Calculated properties

r2SCAN gives Cu8Y3Zn3 (space group Immm, No. 71) an average Bader volume of Y of 15.3 Å³, an average Bader volume of Cu of 16.4 Å³ and an average Bader volume of Zn of 15.6 Å³. r2SCAN with spin–orbit coupling gives BaCrLaO6Ti (space group F-43m, No. 216) a magnetic anisotropy constant K of -0.013 MJ/m³ and an E_MCA of -0.010 meV per magnetic atom. r2SCAN predicts that AlIr2LaNb (space group I-4m2, No. 119) (remark: metallic, and in good metals electrons carry most of the heat) has a Pugh ratio (K/G) of 7.61, a longitudinal speed of sound of 4.12 km/s, a sound velocity vT (shear mode) of 1.38 km/s, a mean acoustic wave velocity of 1.57 km/s, a TD of 172 K and a κ_min of 0.52 W m⁻¹ K⁻¹. r2SCAN predicts that BaPdRhSb2 (space group P4/nmm, No. 129) has a maximum ρλ over the transport axes of 173 ×10⁻¹⁶ Ω m². HSE06 gives FeO6V2 (space group C2/m, No. 12) a max abs(m) in Fe atomic spheres of 3.38 Bohr magnetons. HSE06 gives Ag2F8GeK (space group P-1, No. 2) a max abs(m) in Ag atomic spheres of 0.30 Bohr magnetons and a max abs(m) in F atomic spheres of 0.17 Bohr magnetons. r2SCAN predicts that Ag4Zn3Ga4 (space group Pmmm) has an unscreened free-carrier plasma energy ħω_p of 7.18 eV, a minimum Drude plasma frequency over polarization directions of 5.85 eV, an energy of the lowest plasmon mode of 11.62 eV, a quasi-static Q_LSPR (−ε1/ε2) at 633 nm of 1.3, an opaque-surface solar absorptance α_sol of 18 % and a fraction of daylight transmitted by a 10-nm-thick film of 18 %. r2SCAN+rVV10 predicts that Br6CdPbSn (space group P42nm, No. 102) has a formation energy from the elements of -0.91 eV atom⁻¹.